Q: What does MACE-MPA-0 (machine-learned potential) give for Gd2O2Se (gadolinium oxyselenide) (P-3m1) ([0001] axis strained uniaxially by -1.2%)?
A: The energy relative to the unstrained cell is 1.131 meV/atom and the uniaxial stress, positive in tension is -1.655 GPa.

Task: estimate the PET-OMat-S (machine-learned potential) result for Mg3CuO4 (Pm-3m) (+1% equibiaxial strain in (001)).
Answer: energy relative to the unstrained cell 1.575 meV/atom and mean in-plane stress, positive in tension 2.550 GPa